DFT results

Compound	Symmetry	Case	Functional	Remark	Result
ordered Ba0.5Sr0.25Ca0.25	F-43m	(110) facet, film thickness 6.6 Å	PET-MAD-S 1.6 (machine-learned potential)	-	surface energy per unit area 0.34 J m-2
Au2Sn	I4/mmm	-	PET-OMat-S (machine-learned potential)	-	average volume per atom 20.7 Å3/atom
Sc4SiZn3	R-3m	(10-10) facet, film thickness 5.4 Å	r2SCAN	-	surface energy per unit area 1.48 J m-2
La2SnZn5	P21/m	La-site Ca (CaLa) (15-fold site), site fraction 1/8	r2SCAN	-	density of states within about 0.4 eV of the Fermi energy 0.439 states/eV per atom
Al4CoGe2Sc2	I4/mmm	Ge-site Si (SiGe), site fraction 1/8	LDA	doubtful: it includes the strain energy of another functional's geometry	energy of substitution 0.14 eV
BaLaNO	R3m	-	MACE-MPA-0 (machine-learned potential)	doubtful: the cell is unstable against strain in DFT	bulk modulus B0 85 GPa
V5Cr4	I4/mmm	(110) surface, 18.4 Å film	HSEsol	-	vacuum work function 5.07 eV
Pt2Pd8Bi	P-1	neutral Pt vacancy, 33-atom cell	r2SCAN	-	density of states within about 0.4 eV of the Fermi energy 1.153 states/eV per atom
F7FeNa2Ni weberite	-	Ni-site Ga (GaNi), site fraction 1/4	r2SCAN+rVV10	not the ground state	M_tot per cell 25 μ_B; largest local magnetic moment (spin contribution) 4.047 μ_B
Cd4HgS2TeSe2	Cm	-	r2SCAN	-	average volume per atom 28.7 Å3/atom
TiPtTe4	P-3m1	neutral Ti vacancy, 24-atom cell	rVV10	-	density of states within about 0.4 eV of the Fermi energy 0.479 states/eV per atom
ordered In0.625Al0.375As0.25Sb0.75	Pm	As-site Se (SeAs) (next to 3 Al and 1 In), site fraction 1/4	PBEsol	doubtful	energy of substitution -0.05 eV
GeMn2	-	slab cut parallel to the (10-10) plane, ca. 14 Å thick, outermost manganese exchanged for nickel	PBEsol	-	density of states within about 0.2 eV of the Fermi energy 0.899 states/eV per atom; DOS spin polarization near EF -3.77 %; largest local magnetic moment (spin contribution) 2.538 μ_B
ordered Hf0.6Zr0.4Se2	C2/m	-	rVV10	-	bulk modulus B0 36 GPa
TiSi2-type Al2Ru	-	Al-site Na (NaAl), Na doping level: 3.12%	r2SCAN	-	unit cell dimension a 4.703 angstrom; cell length b 7.981 angstrom; c lattice constant 8.855 angstrom; ⟨d⟩ from the doped site to its 10 NNs 2.708 angstrom; ΔV_atom/V_atom 0.755 %
AgBGeO4	I-4	(100) facet, film thickness 4.9 Å	PBEsol	-	calculated band gap 1.85 eV
N6NbTa4V	P-6	neutral vacancy on the Ta sublattice (v_Ta) (site 1 of 3), supercell of 36 atoms	r2SCAN	-	density of states within about 0.4 eV of the Fermi energy 0.241 states/eV per atom
ordered Sn0.1875Si0.8125	R3m	-	HSE06	-	calculated max. energy gap near EF 0.494 eV; calculated E_LUMO − E_HOMO 0.494 eV
In4NP3	P3m1	neutral P vacancy (site 3 of 3), 32-atom cell, from the pure elements	r2SCAN-L	doubtful	energy of formation 2.10 eV
HfNb6Ta	Amm2	neutral vacancy on the Nb sublattice (VNb) (site 4 of 4), supercell size: 32 atoms, reference: pure elements	HSE06	doubtful: it includes the strain energy of another functional's geometry	energy of formation 2.60 eV
O3VZn	Cmcm	(010) facet, film thickness 10.2 Å	PBEsol	-	largest local magnetic moment (spin contribution) 0.776 μ_B
MgHf2Pt4Zn	R-3m	(10-10) surface, 6.5 Å film	LDA	doubtful: it includes the strain energy of another functional's geometry	surface energy per unit area 1.87 J m-2
ordered ScSe0.8S0.2	I4/m	-	LDA	-	density of states within about 0.4 eV of the Fermi energy 0.532 states/eV per atom
MnPt2Zn8	Immm	(010) surface, 7.0 Å film	optB88-vdW	not the ground state	vacuum work function 4.14 eV